First-principles data

cyclo-CH2CH2CH2CH2CH2 adsorption structure on Ir(100) by rev-vdW-DF2 -> ΔE_ZPE,ads -0.1 eV, q_ads (Bader) 0.09 e, adsorbate-induced work function change, one adsorbate per 1.19 nm² -0.74 eV, maximum harmonic vibrational wavenumber of the adsorbate 3003 cm^-1
wurtzite BeO (P63mc), Hf migration by the interstitial mechanism, path: the lowest for long-range travel within one plane, charge +4 by r²SCAN (remark: a rival form or path lies close; not checked against measurements) -> lowest principal component of the activation elastic dipole tensor, transition state minus the orientation average of the ground state (positive if the crystal expands) -16.7 eV, intermediate principal value of the saddle-point elastic dipole tensor relative to the orientation-averaged ground state (positive = expansive) 0.8 eV, largest eigenvalue of ΔP_ij = P_ij(saddle) − ⟨P_ij(ground state)⟩ averaged over orientations (positive for lattice expansion) 21.8 eV
amorphous In-Ga-Zn-O (In:Ga:Zn = 4:1:1), In atom (neighbours O at 2.05, 2.15, 2.33, 2.40 and 2.52 Å; H at 1.77 Å; nearest metal Zn at 3.18 Å; 1.77 Å from the defect) at an O vacancy holding one H (charge -1; as H on metal; the missing O was bonded to 2 In, 1 Ga and 1 Zn; nearest metals Zn at 2.0 Å, In at 2.2 Å, In at 2.3 Å, Ga at 2.5 Å and Ga at 3.3 Å) by HSE06 on r²SCAN geometries (remark: such values missed their lab check, which had only other elements; a learned potential made the glass; it may ionize in a larger cell; metals trap two of the electrons, and in HSE06 such forms are almost never as stable as charge +1) -> nuclear quadrupole interaction constant C_Q(¹¹⁵In) -475 MHz, asymmetry parameter of the nuclear quadrupole interaction 0.36
amorphous Si3N4 with 4.3 NH2 and 4.3 NH per nm², etch step (*N)3Si(NH2) + HF(g) + HF(g) → (*N)3SiF + HF(g) + NH3(g) (HF replacing NH2, with a second HF as the proton's relay), at a site where one Si atom starts bonded to N at 1.73, N at 1.73, N at 1.79, N at 1.79 Å, 1.16 nm² cell by HSE06-D3(BJ)//r²SCAN+rVV10 (remark: not checked against measurements; a proton is already shared or passed in the adsorbed state; one patch of a glass that a learned potential made; one site of one small amorphous model; the surface is metastable, as it has a lower form) -> joint adsorption energy of both molecules prior to reaction, with negative values for bound states -1.75 eV